Simulation summary

Ca2SiO4 in Pbam by r2SCAN meta-GGA -> hole mass (harmonic mean over directions) 1.964 m_e